First-principles data

## monoclinic Cu2Ga2Te3S (space group C2), (210) face
r²SCAN+rVV10 results
surface energy per unit area: 0.55 J/m2

## monoclinic NiPdSi2 (space group P2_1/m)
PBEsol results
phonon-limited electrical resistivity at 300 K in the lowest-resistivity direction: 14.07 μΩ cm
maximum-to-minimum directional resistivity ratio: 1.12
phonon-limited electrical resistivity at 77 K from the Ziman formula: 2.04 μΩ cm
relative temperature coefficient of the electron-phonon resistivity, d(ln ρ)/dT, at 300 K: 0.377 % per K
Drude scattering time τ at 300 K: 12.7 fs
unscreened plasma energy ħω_p calculated with the PBEsol functional: 5.12 eV

## orthorhombic Ba2Sn2Bi (space group Immm)
r²SCAN+rVV10, from the optical spectrum results
ħω_p (Drude): 3.42 eV

## orthorhombic Na2HgPb (space group Cmcm), (101) face
r²SCAN+rVV10 results
workfunction: 3.32 eV